Calculated properties

Within r²SCAN+rVV10, Al2Ca3Ge2O12Sr (P-4m2) is found to have a ħω_p,a of 2.54 eV, a plasma frequency ω_p along b of 2.54 eV, a plasma frequency along the c axis of 2.50 eV and a largest principal plasma frequency of 2.54 eV.
Ac4CIIrSe (Pm) was studied in r2SCAN meta-GGA, where its V/N equals 32.8 Å3/atom.